Crystal; Space group; System; Method; Remark; Result
slab model of the antipolar orthorhombic Pbca Hf0.5Zr0.5O2 (010) surface (free-standing, 6 cation layers); -; indexed using lattice parameters 10.0, 5.2 and 5.1 Å, alternating planes of hafnium and zirconium, uptake of 2 H2O per 51 Å² cell on each face; one-shot HSE06 on r2SCAN+rVV10 orbitals and geometries; the same calculation in r2SCAN+rVV10 missed its lab check; "surface energy σ (mean of both faces, relative to the crystal and free H2O at 0 K) 0.4 J m-2; adsorption energy per H2O relative to the bare film (negative if favorable) -2.003 eV"
freestanding (001)-oriented ZrO2 thin film 6 cation layers thick, cut from the ferroelectric orthorhombic Pca2_1 phase; -; c-axis polarization, per 27 Å² cell: 1 extra F⁻ on the positive side, 1 extra H⁺ on the negative side; HSE06 on r2SCAN+rVV10 geometries; not checked against measurements; "surface energy σ (mean of both faces, relative to the crystal and free HF at 0 K) 1.1 J m-2; E_rel w.r.t. monoclinic P21/c bulk and HF(g) at 0 K 360.8 meV per cation; polymorph energy of the bulk from which the slab was cut, measured from the monoclinic (P21/c) bulk 62.7 meV per cation"
CoSi2; Fm-3m; (331) surface, outer planes as cut: Si/Co/Si/Si at depths of 0.0/0.3/0.6/1.2 Å; r2SCAN+rVV10//rev-vdW-DF2; not checked against measurements; surface energy σ 2.1 J m-2
t-HfO2 (001) slab in vacuum (P42/nmc, 6 cation layers); -; 3.6 × 3.6 × 5.2 Å cell setting, +3% equibiaxial strain, adsorbate-free, no symmetry breaking allowed; HSE06 on r2SCAN+rVV10 geometries; "not checked against measurements; keeps its phase only while its symmetry is held"; "surface energy σ (mean of both faces, relative to the equally strained crystal) 1.3 J m-2; energy with respect to strain-free monoclinic bulk (P21/c) 641.4 meV per cation; absolute value of the vacuum-level discontinuity across the film 0.00 eV"
free-standing β-Ga2O3 (001) slab (C2/m phase) with 6 cation layers; -; Miller indices referred to a 12.2 × 3.0 × 5.8 Å cell, 2×1 surface cell, 4 H2O adsorbed per 37 Å² cell on each surface; LDA on r2SCAN+rVV10 geometries; the same calculation in r2SCAN+rVV10 missed its lab check; "surface energy σ (mean of both faces, relative to the crystal and free H2O at 0 K) -1.3 J m-2; adsorption energy per H2O relative to the bare film (negative if favorable) -1.753 eV"
NbAl3 (niobium trialuminide); I4/mmm; (211) face, outer planes as cut: Al/Al/Nb/Al at depths of 0.0/0.4/0.8/1.3 Å, axes: 3.8 × 3.8 × 8.6 Å; rev-vdW-DF2; not checked against measurements; "surface energy σ (at mid-range chemical potentials) 2.3 J m-2; surface energy σ (Al-poor limit) 2.3 J m-2; surface energy σ (Al-rich limit) 2.2 J m-2"
ScSi (scandium monosilicide); Cmcm; (010) face, outer planes as cut: Sc/Sc/Si/Si at depths of 0.0/2.2/2.8/4.4 Å, axes: 4.0 × 9.9 × 3.7 Å; optB88-vdW//rev-vdW-DF2; not checked against measurements; surface energy σ (at mid-range chemical potentials) 2.8 J m-2
(11-20)-cut slab of B4 (wurtzite, P63mc) AlN with 10 cationic layers and vacuum on both sides; -; 1 NH3 adsorbed on each surface per 27 Å² cell; LDA on r2SCAN+rVV10 geometries; not checked against measurements; "surface energy σ (mean of both faces, relative to the crystal and free NH3 at 0 K) 1.2 J m-2; E − E(bulk P63mc wurtzite + free NH3) at 0 K 201.6 meV per cation; adsorption energy per NH3 relative to the bare film (negative if favorable) -2.285 eV"